Simulation summary

Au<sub>4</sub>Cu<sub>9</sub>Sr (I4/mcm) by r²SCAN => r2SCAN square-wire resistivity ρ (w = 8 nm, T = 300 K) 23.7 μΩ cm
HgOs<sub>5</sub>Ti<sub>4</sub>Hf<sub>2</sub> (P4/mmm) by r²SCAN => r2SCAN square-wire resistivity ρ (w = 8 nm, T = 300 K) 40.1 μΩ cm
Ni2TaAl (Fm-3m) by r²SCAN => r2SCAN square-wire resistivity ρ (w = 8 nm, T = 300 K) 72.4 μΩ cm
Li2MgAl (F-43m) by r²SCAN => r2SCAN square-wire resistivity ρ (w = 8 nm, T = 300 K) 21.3 μΩ cm, weight resistivity due to phonon scattering (T = 300 K) 11.6 μΩ cm g/cm³
YIn6HfO12 (R-3) by r²SCAN => r2SCAN square-wire resistivity ρ (w = 8 nm, T = 300 K) 90.3 μΩ cm